Simulation summary

Si(OMe)4 adsorbed on α-cristobalite SiO2(101) with 4.9 single silanols per nm² (coverage 0.61 per nm², intact) was studied in r²SCAN+rVV10, where its d_min(H···O) for O-H···O hydrogen bonds donated by the surface equals 1.75 angstrom, its largest Δd(Si-O) on adsorption equals -0.021 angstrom and its largest Δd(C-O) on adsorption equals 0.018 angstrom. Within GGA-PBEsol, La-substituted wurtzite Ga0.75Sc0.25N (8.33% cation-site substitution) (stress-free, one quasi-random Ga32Sc12La4N48 cell, single domain) (remark: not checked against measurements) is found to have an elastic constant C11 of 239 GPa, an elastic constant C12 of 130 GPa, an elastic constant C13 of 108 GPa, an elastic constant C33 of 210 GPa and an elastic constant C44 of 62 GPa. An In atom (neighbours O at 2.06, 2.10, 2.18, 2.20, 2.28 and 2.41 Å; nearest metal Ga at 2.96 Å; 4.02 Å from the defect) at an O vacancy (charge +1; the missing O was bonded to 3 Ga; nearest metals Ga at 1.7 Å, Ga at 1.9 Å, Ga at 2.2 Å, Ga at 3.4 Å and Ga at 3.5 Å) in amorphous InGaO_x (In/Ga = 1/5) was studied in LAK on r²SCAN geometries (remark: not checked against measurements; a learned potential made the glass; the isotropic part lacks core polarization; this form is never the stable one in HSE06), where its Fermi contact term for ¹¹⁵In equals 60.9 MHz, its principal value of A(¹¹⁵In) with the smallest magnitude equals 57.9 MHz, its ¹¹⁵In hyperfine coupling tensor principal component (intermediate in magnitude) equals 58.1 MHz and its principal value of A(¹¹⁵In) with the largest magnitude equals 66.7 MHz. An O atom (bonded to 4 In at 2.15 to 2.24 Å) in amorphous In-Ga-Zn oxide (In:Ga:Zn = 2:1:2) (defect-free, quenched sample 3) was studied in HSE06 on r²SCAN geometries (remark: such values missed their lab check; a learned potential made the glass), where its ¹⁷O QCC (C_Q) equals 2.57 MHz. Within r²SCAN+rVV10 on r²SCAN geometries, cleavage on the (103) plane of molybdenum disilicide [I4/mmm, No. 139] (C11b structure, cut between atomic planes 2.00 Å apart, with Mo and Si outermost on both sides) (remark: not checked against measurements; r2SCAN probably overstates the clean faces' magnetism) is found to have a relaxed W_sep (1×1 cell, total for the two surfaces) of 5.40 J/m2, an ideal work of separation W_sep to create two unrelaxed surfaces of 5.64 J/m2 and a rigid-block cohesive strength estimated at the separation of maximum traction in r2SCAN of 45.1 GPa. An O atom (neighbours Zn at 1.92 Å (which has 4 O), Zn at 1.99 Å (4 O), Zn at 2.13 Å (5 O), In at 2.18 Å (6 O)) in amorphous oxide with a metal composition of In:Ga:Zn = 5:1:6 (defect-free, quenched sample 2, 1 eV broadening, energy scale calibrated to ZnO's measured peak) was studied in r²SCAN with a full core hole (remark: not checked against measurements; a learned potential made the glass), where its cross section at the 1st of 3 maxima in the O K-edge NEXAFS spectrum equals 1.34 Mb, its X-ray absorption cross-section σ at the 2nd of 3 O K-edge peaks equals 0.72 Mb and its σ_abs at the 3rd of 3 O K-edge peaks equals 0.59 Mb. gaseous AlF(OCH3)2 was studied in r²SCAN+rVV10, where its ΔE_dimerization per dimer (negative if bound) equals -3.08 eV. Within r²SCAN+rVV10, an unsupported (110) thin film of I41/amd anatase TiO2 with a thickness of 12 metal-atom layers (bare) (remark: this method missed its lab check) is found to have a percent change in the distance between cation planes 1 and 2 with respect to the bulk (counting inward from each surface and averaging the two) of -41.9 %, a percent change in the distance between cation planes 2 and 3 with respect to the bulk (counting inward from each surface and averaging the two) of 25.4 %, a percent change in the distance between cation planes 3 and 4 with respect to the bulk (counting inward from each surface and averaging the two) of -15.9 %, a percent change in the distance between cation planes 4 and 5 with respect to the bulk (counting inward from each surface and averaging the two) of 11.6 %, a percent change in the distance between cation planes 5 and 6 with respect to the bulk (counting inward from each surface and averaging the two) of -9.1 % and a percent change in the distance between cation planes 6 and 7 with respect to the bulk (counting inward from each surface and averaging the two) of 8.6 %. A Ga atom (bonded to 4 O; 3.57 Å from the defect) at an O vacancy holding one H (charge +1; as H on metal; the missing O was bonded to 3 In and 1 Zn; nearest metals Zn at 1.8 Å, In at 2.1 Å, In at 2.4 Å, In at 2.5 Å and Ga at 3.6 Å) in amorphous InGaZnO4 (a-InGaZnO4) was studied in r²SCAN (remark: not checked against measurements; a learned potential made the glass; without the cell's charged background, about 0.2 eV higher per unit of positive charge; with the core hole its sign may differ), where its Ga 1s binding energy shift without final-state effects, relative to the Ga average in the defect-free film equals 0.05 eV and its initial-state Ga 1s core-level binding energy shift relative to the same atom in the defect-free structure equals 0.15 eV. Within GGA-PBEsol, Nd-substituted m-phase ZrO2 (P21/c) with a Nd cation fraction of 6.25% and a compensating O-vacancy fraction of 1.56% (clamped to the polar phase's (111) plane at 0% biaxial strain, in its own lowest orientation, one quasi-random Zr30Nd2O63 cell) (remark: not checked against measurements) is found to have a smallest pseudocubic lattice constant of 4.953 angstrom, a bpc (apc ≤ bpc ≤ cpc) of 5.090 angstrom and a maximum pseudocubic lattice parameter of 5.305 angstrom. triniobium octaiodide [R-3m, No. 166] was studied in r²SCAN+rVV10//rev-vdW-DF2 (remark: not checked against measurements; open d shells are described poorly without a U), where its formation enthalpy (from solid Nb and I₂ gas) equals -0.95 eV atom⁻¹. Within ωB97X-D3(BJ), an intermediate of the gas-phase reaction HN(CH3)2 + Si(OH)(OSiH3)3 → H2O + Si(OSiH3)3(N(CH3)2) (singlet, whose only reacting bonds are the old H-N and the new Si-N; second reactant: a molecular model of a lone silanol; surface modeled: silica) is found to have a scissile H–N bond distance of 1.06 angstrom, a Mayer bond order of the H–N bond broken in the reaction of 0.79, a scissile Si–O bond distance of 2.65 angstrom, a Mayer bond order of the Si–O bond broken in the reaction of 0.06, a r(H–O) for the bond made in the reaction of 1.62 angstrom and a Mayer bond index of the H-O bond that the reaction creates of 0.20. Within r²SCAN+rVV10, the band of the antisymmetric Hf-N stretch of N bonded to two C and Hf (mixed with the rock of CH3 bonded to N; 2 modes per cell) at the reacting site after the step Si-H* + Hf(NMe2)4 → Si-Hf(NMe2)3* + HNMe2 on Si0.5Ge0.5(100)-(2×1), with one H on each dimer atom (1.2 nm² cell) (remark: one random arrangement of the alloy; the product may have lower forms) is found to have a mean harmonic wavenumber weighted by IR intensity of 546 1/cm and a ν̃_harm with H replaced by ²H of 485 1/cm. Within r²SCAN+rVV10, the H2 adsorption complex on OH-covered amorphous HfO2, with 6.7 OH groups/nm² (coverage 0.84 per nm², intact) (remark: one small patch, and a learned potential made the glass) is found to have a surface deformation energy of 0.00 eV, an adsorbate preparation energy of 0.00 eV, an adsorbate-surface interaction energy relative to the deformed fragments of -0.13 eV, a nonlocal dispersion contribution to the adsorption energy of -0.06 eV, a zero-point vibrational energy difference upon adsorption of 0.07 eV and a highest harmonic wavenumber of the adsorbate of 4328 1/cm. Within one-shot HSE06 on r²SCAN+rVV10 orbitals and geometries, a free-standing (100) film of 6 cation layers cut from non-polar orthorhombic (Pbcn) Hf0.5Zr0.5O2 (indexed on a 4.9 × 5.7 × 5.2 Å cell, Hf and Zr in alternate planes, at +1.5% biaxial strain, bare) (remark: not checked against measurements; the k-mesh can miss a band edge) is found to have a mean IE of the two faces of 8.44 eV, an electron affinity χ (two-surface average) of 2.59 eV and a computed band gap (counting any surface states) of 5.85 eV. Hydrogen in an interstitial position in ZB gallium arsenide (charge 0, spin 1/2, about C3v symmetry, nucleus: As with 4 Ga at 2.44 to 2.45 Å, 8.54 Å from the atom with the most spin, mean of 3 alike) was studied in r²SCAN on HSE06 geometries (remark: this charge is never the stable one; the isotropic part lacks core polarization; in a test radical the isotropic part was over 25% off the all-electron value), where its isotropic part of the ⁷⁵As hyperfine interaction equals 50.9 MHz and its axial component T of the As-75 hyperfine tensor (A∥ = a_iso + 2T) equals 3.10 MHz. Within binary-encounter-Bethe (BEB) theory on Hartree-Fock orbitals with an ωB97M-V threshold, gaseous AlCl(OH)2 (name: chlorodihydroxoaluminium) (remark: not checked against measurements) is found to have a Maxwellian EII rate coefficient at kT_e = 2 eV of 8.7e-17 m³/s, a Maxwellian EII rate coefficient at kT_e = 3 eV of 1e-15 m³/s, a Maxwellian EII rate coefficient at kT_e = 5 eV of 8.5e-15 m³/s and a Maxwellian EII rate coefficient at kT_e = 10 eV of 5.2e-14 m³/s. Within ωB97M-V without VV10//ωB97X-D3(BJ), gaseous Mo(CO)(CNMe) (name: carbonyl(methyl isocyanide)molybdenum) (remark: a ground state's spin is unsure) is found to have a molecular dipole moment of 3.21 D. Within r²SCAN, C solute at an asymmetric Σ75 (3 -4 0)/(2 -11 10) boundary (θ = 52.2°) in BCC Mo (lowest arrangement found, 2.69 solute atoms per nm²) is found to have a shortest carbon-molybdenum distance of 2.10 angstrom, a mean net atomic charge of the C solutes from Bader analysis of -1.50 e and a mean Voronoi cell volume of solute C of 10.8 Å3. Within HSE06 ΔSCF on r²SCAN geometries, a Zn atom (with a share of the trapped electrons; neighbours O at 1.92, 2.01 and 2.09 Å; nearest metal In at 2.65 Å; 4.87 Å from the defect) at interstitial H (charge -1; as a hydroxyl; nearest metals In at 2.6 Å, In at 2.8 Å, Zn at 2.8 Å, In at 2.9 Å and Zn at 3.0 Å) in amorphous oxide with a metal composition of In:Ga:Zn = 4:2:3 (remark: not checked against measurements; a learned potential made the glass; it may ionize in a larger cell; metals trap two of the electrons, and in HSE06 such forms are almost never as stable as charge +1; without the cell's charged background, about 0.2 eV higher per unit of positive charge) is found to have a Zn 2p core-level binding energy shift relative to the Zn average in the defect-free film of -0.25 eV. diffusion of the Si self-interstitial along the coincidence interface of tetragonal MoSi2(110) with β-Si3N4(0001) (matched at 3:1 surface cells, rotated by 29.9°, Si3N4 strained by 3.1% and 2.8%) was studied in r²SCAN (remark: this method missed its lab check; an idealized interface; may depend on the cell's width), where its migration barrier along [-111] equals 1.78 eV, its Ea for in-plane migration perpendicular to [-111] equals 1.78 eV, its minimum migration barrier over directions, relative to the bulk value equals 1.37 eV and its migration barrier in the easiest direction minus the bulk's, plus the segregation energy equals -4.85 eV. Within r²SCAN+rVV10//rev-vdW-DF2, the reaction Ti(N(CH3)2)4(g) + 4 SiH3Cl(g) → TiSi2(s) + 4 CH3NCH2(g) + 2 SiCl2(g) + 8 H2(g) (remark: this method missed its lab check, putting depositions too far uphill) is found to have an electronic energy change of the reaction, ΔE of 8.58 eV, a ΔrG at 200 °C, pi = 1 bar for every gas of 2.09 eV, a ΔrG at 300 °C, pi = 1 bar for every gas of 0.94 eV and a ΔrG at 400 °C, pi = 1 bar for every gas of -0.23 eV. Within r²SCAN+rVV10, (Al,Gd):ZrO2, tetragonal P42/nmc, 6.25% Al plus 6.25% Gd cation-site substitution with compensating vacancies on 3.12% of O sites (stress-free, one quasi-random Zr28Al2Gd2O62 cell) (remark: not checked against measurements; 4f levels left out) is found to have a computed band gap (counting any defect levels) of 4.38 eV. Within transition-state theory on HSE06-D3(BJ)//r²SCAN+rVV10, the reaction O-H* + HfCl4 → O-HfCl3* + HCl (first ligand exchange) on β-Si3N4(0001) with mixed OH (6.0 per nm²) and NH (6.0 per nm²) termination (1.50 nm² cell) (remark: r2SCAN+rVV10 missed its lab check on barriers; a lower path may exist; the products lie above the transition state) is found to have a log10 r (r in s⁻¹ per free site), from the gas phase at 1 Torr and 200 °C of -0.8, a log10 r (r in s⁻¹ per free site), from the gas phase at 1 Torr and 300 °C of -0.7, a log10 r (r in s⁻¹ per free site), from the gas phase at 1 Torr and 400 °C of -0.5, a log k (base 10, s⁻¹) referenced to the adsorbed state, T = 100 °C of -3.6, a log k (base 10, s⁻¹) referenced to the adsorbed state, T = 200 °C of -0.3 and a log k (base 10, s⁻¹) referenced to the adsorbed state, T = 300 °C of 1.9. Within PBEsol on r²SCAN+rVV10 geometries, Sc-doped rutile TiO2 with 2 Sc replacing Ti and 1 O vacancy per 8 formula units (lowest arrangement found, (001) film at 0% biaxial strain, space group Imm2, the ideal rutile cell's axes a ≤ b) (remark: this method missed its lab check) is found to have a high-frequency dielectric constant along a of 5.77, a high-frequency dielectric constant along b of 5.77 and an ε∞ (E ∥ c) of 6.44. Within PBE0-D3(BJ), the gas-phase reaction VCp2 → VCp + Cp (remark: not checked against measurements) is found to have a bond strength as the dissociation enthalpy at T = 298 K of 486.8 kJ/mol and a reaction entropy at 298 K and 1 bar of 206 J/(mol K). S at the Σ11 (113)[1-10] STGB in fcc Rh (interstitial, 2.78 solute atoms per nm²) was studied in PBEsol + Landauer transport (remark: the same calculation in r2SCAN missed its lab check on pure metals' clean boundaries; may not be converged), where its solute-induced increase in specific grain boundary resistance equals 0.114 fΩ m², its resistance–area product (RA) equals 0.315 fΩ m², its mean electron reflectivity equals 42.5 % and its Landauer G/A equals 1.348 ×10¹⁵ S/m². Within DD-r²SCAN, interstitial C in α-Al2O3 [R-3c] (net spin 1 μB at charge +3 and 0 μB at charge +2) (remark: the same atoms are lower as another defect; such values missed their lab check) is found to have a vertical luminescence energy for conduction-band electron capture, initial defect charge +3 of 3.65 eV, a vertical photoionization energy for electron emission from charge state +2 of 9.25 eV, a vertical luminescence energy for valence-band hole capture, initial defect charge +2 of 0.90 eV and an optical ionization energy (vertical) for hole detrapping from charge +3 of 6.50 eV. gaseous PtI⁺ (triplet, cation of: platinum monoiodide) was studied in ωB97X-D3(BJ) (remark: the ion may have a lower form), where its energy of zero-point vibrations equals 0.014 eV and its harmonic vibrational frequency equals 232 1/cm. Zn/W co-substituted AlN in the layered hexagonal phase, kept flat, with cation-site fractions of 6.25% and 2.08%, respectively (stress-free, one quasi-random Al44Zn3WN48 cell) was studied in HSE06 on r²SCAN+rVV10 geometries (remark: not checked against measurements), where its valence-band maximum relative to that of the wurtzite phase, aligned at the anions equals 0.75 eV and its ΔEc relative to wurtzite (anion-aligned) equals 0.07 eV. Within r²SCAN, interstitial O in MgO [Fm-3m] (charge 0, atom: O with 6 Mg at 2.05 to 2.17 Å and 1 O at 2.53 Å, 3.7 Å from the defect) is found to have a QTAIM atomic charge of O in the ground state of -1.66 e and a Bader charge difference Δq of O (defective minus pristine crystal) of 0.01 e. Within B3LYP-D4/C-PCM, the rupture of the Ge–H bond in GeH(GeH3)2-H (a cluster representing germanium) on reaction with OH⁻ in aqueous medium (6 further explicit waters, etchant at 1 mol/L, direct path with no adduct) (remark: this method missed its lab check; ωB97M-V's barriers for Ge and SiGe are far above those from measured etch rates) is found to have a rise in G at 25 °C evaluated between the same two points as the ωB97M-V barrier of 119.5 kJ/mol.